## protonolysis reaction SiCl3NH2(g) + NH3(g) → SiCl2(NH2)2(g) + HCl(g)
PBE0-D3(BJ)//ωB97X-D3(BJ) results
reaction enthalpy at 298 K: 16.7 kJ/mol

## gas-phase reaction between HfF4 and GeH2 yielding the insertion product Hf(GeH2F)F3
CCSD(T)//ωB97X-D3(BJ) results
remark: the same calculation in ωB97M-V missed its lab check on transition metals' reaction enthalpies; the bond is only partly broken in the product
reaction enthalpy at 298 K: -58.2 kJ/mol

## protonolysis reaction Al(CH3)2Cl(g) + CH3SH(g) → Al(CH3S)(CH3)2(g) + HCl(g)
PW6B95-D3(BJ)//ωB97X-D3(BJ) results
reaction enthalpy at 298 K: 60.6 kJ/mol

## the gas-phase addition WOCl4 + HF → W(OH)Cl4F
PW6B95-D3(BJ)//ωB97X-D3(BJ) results
remark: not checked against measurements
reaction enthalpy at 298 K: -4.3 kJ/mol

## gas-phase protolysis Ti(N(CH3)2)3Cp + HCOOH → Ti(N(CH3)2)2(HCOO)Cp + HN(CH3)2
r2SCAN-D4//ωB97X-D3(BJ) results
remark: the same calculation in ωB97M-V missed its lab check on transition metals' reaction enthalpies
reaction enthalpy at 298 K: -81.5 kJ/mol

## the gas-phase protolysis SiBr3OH + H2O → SiBr2(OH)2 + HBr
ωB97M-V//ωB97X-D3(BJ) results
reaction enthalpy at 298 K: -29.4 kJ/mol
Gibbs energy of reaction at 100 °C and 1 bar: -29.1 kJ/mol
Gibbs energy of reaction at 200 °C and 1 bar: -29.2 kJ/mol
Gibbs energy of reaction at 300 °C and 1 bar: -29.4 kJ/mol
Gibbs energy of reaction at 400 °C and 1 bar: -29.7 kJ/mol

## gas-phase ligand exchange MoOCl4 + Al(N(CH3)2)3 → MoO(N(CH3)2)Cl3 + Al(N(CH3)2)2Cl
PBE0-D3(BJ)//ωB97X-D3(BJ) results
remark: not checked against measurements
reaction enthalpy at 298 K: -125.6 kJ/mol

## gas-phase abstraction reaction of H atoms with Si(CH3)4 to give Si(CH2)(CH3)3 and H2
PBE0-D3(BJ)//ωB97X-D3(BJ) results
reaction enthalpy at 298 K: -3.6 kJ/mol

## the gas-phase protolysis PtF6 + PH3 → Pt(PH2)F5 + HF
CCSD(T)//ωB97X-D3(BJ) results
remark: the same calculation in ωB97M-V missed its lab check on transition metals' reaction enthalpies; a species has a lower, rearranged form; strong spin-orbit coupling is left out; a species is a high-lying triplet, not what would really form
reaction enthalpy at 298 K: -251.4 kJ/mol

## protonolysis reaction MoH3Cl(g) + H2(g) → MoH4(g) + HCl(g)
PW6B95-D3(BJ)//ωB97X-D3(BJ) results
remark: the same calculation in ωB97M-V missed its lab check on transition metals' reaction enthalpies
reaction enthalpy at 298 K: 150.6 kJ/mol

## the gas-phase protolysis InF3 + CH3CH2OH → In(CH3CH2O)F2 + HF
r2SCAN-D4//ωB97X-D3(BJ) results
reaction enthalpy at 298 K: 16.0 kJ/mol

## the gas-phase abstraction SiH2I2 + Br → SiHI2 + HBr
r2SCAN-D4//ωB97X-D3(BJ) results
reaction enthalpy at 298 K: -20.5 kJ/mol

## protonolysis reaction SiH2IOCH3(g) + CH3OH(g) → SiH2(OCH3)2(g) + HI(g)
ωB97M-V//ωB97X-D3(BJ) results
reaction enthalpy at 298 K: -28.6 kJ/mol
Gibbs energy of reaction at 100 °C and 1 bar: -19.8 kJ/mol
Gibbs energy of reaction at 200 °C and 1 bar: -16.9 kJ/mol
Gibbs energy of reaction at 300 °C and 1 bar: -13.9 kJ/mol
Gibbs energy of reaction at 400 °C and 1 bar: -11.0 kJ/mol

## protolysis CrO2Cl2 + (CH3)2NNH2 → CrO2(CH3N(CH3)NH)Cl + HCl (gas phase)
ωB97M-V//ωB97X-D3(BJ) results
remark: this method missed its lab check on transition metals' reaction enthalpies
reaction enthalpy at 298 K: -45.5 kJ/mol
Gibbs energy of reaction at 100 °C and 1 bar: -32.0 kJ/mol
Gibbs energy of reaction at 200 °C and 1 bar: -28.4 kJ/mol
Gibbs energy of reaction at 300 °C and 1 bar: -24.9 kJ/mol
Gibbs energy of reaction at 400 °C and 1 bar: -21.6 kJ/mol

## the gas-phase abstraction Sn(CH3)4 + CH3 → Sn(CH2)(CH3)3 + CH4
PBE0-D3(BJ)//ωB97X-D3(BJ) results
reaction enthalpy at 298 K: -9.9 kJ/mol

## gas-phase abstraction Nb((CH3)3CN)(N(CH3)2)3 + CH3 → Nb(CH3C(CH2)(CH3)N)(N(CH3)2)3 + CH4
ωB97M-V//ωB97X-D3(BJ) results
remark: this method missed its lab check on transition metals' reaction enthalpies
reaction enthalpy at 298 K: -4.6 kJ/mol
Gibbs energy of reaction at 100 °C and 1 bar: -11.1 kJ/mol
Gibbs energy of reaction at 200 °C and 1 bar: -12.4 kJ/mol
Gibbs energy of reaction at 300 °C and 1 bar: -13.6 kJ/mol
Gibbs energy of reaction at 400 °C and 1 bar: -14.8 kJ/mol

## gas-phase ligand-exchange reaction NbI5 + SiCl4 → NbClI4 + SiCl3I
r2SCAN-D4//ωB97X-D3(BJ) results
remark: not checked against measurements
reaction enthalpy at 298 K: 8.0 kJ/mol

## gas-phase protolysis PtH(MeCp)(CH3)2 + H2 → PtH2(MeCp)(CH3) + CH4
r2SCAN-D4//ωB97X-D3(BJ) results
remark: the same calculation in ωB97M-V missed its lab check on transition metals' reaction enthalpies
reaction enthalpy at 298 K: -76.2 kJ/mol

## protolytic ligand exchange Al(CH3CH(CH3)O)(CH3)(OH) + H2O → Al(CH3CH(CH3)O)(OH)2 + CH4 in the gas phase
PBE0-D3(BJ)//ωB97X-D3(BJ) results
reaction enthalpy at 298 K: -124.9 kJ/mol

## gas-phase reaction MoCp2 + SiH3NHSiH3 → MoH(N(SiH3)2)Cp2, second reactant: a molecular model of an imide bridge; surface modeled: silicon nitride
ωB97M-V//ωB97X-D3(BJ) results
remark: not checked against measurements
reaction enthalpy at 298 K: -97.9 kJ/mol
Gibbs energy of reaction at 100 °C and 1 bar: -16.7 kJ/mol
Gibbs energy of reaction at 200 °C and 1 bar: 4.2 kJ/mol
Gibbs energy of reaction at 300 °C and 1 bar: 24.8 kJ/mol
Gibbs energy of reaction at 400 °C and 1 bar: 45.2 kJ/mol

## the gas-phase ligand exchange Rh(hfac)(CO)2 + Zn(C2H5)2 → Rh(C2H5)(CO)2 + Zn(C2H5)(hfac), hfac: hexafluoroacetylacetonate
ωB97M-V//ωB97X-D3(BJ) results
remark: not checked against measurements
reaction enthalpy at 298 K: -3.2 kJ/mol
Gibbs energy of reaction at 100 °C and 1 bar: -5.4 kJ/mol
Gibbs energy of reaction at 200 °C and 1 bar: -6.1 kJ/mol
Gibbs energy of reaction at 300 °C and 1 bar: -6.8 kJ/mol
Gibbs energy of reaction at 400 °C and 1 bar: -7.5 kJ/mol

## the gas-phase ligand exchange MoH3Cl + SiH4 → MoH4 + SiH3Cl
CCSD(T)//ωB97X-D3(BJ) results
remark: not checked against measurements
reaction enthalpy at 298 K: 77.4 kJ/mol

## gas-phase ligand-exchange reaction NbH3F2 + BH3 → NbH4F + BH2F
PBE0-D3(BJ)//ωB97X-D3(BJ) results
remark: not checked against measurements
reaction enthalpy at 298 K: 79.4 kJ/mol

## gas-phase protolysis SiH(N(CH3)2)3 + PH3 → CH3N(CH3)SiH(PH2)N(CH3)CH3 + HN(CH3)2
r2SCAN-D4//ωB97X-D3(BJ) results
reaction enthalpy at 298 K: 48.6 kJ/mol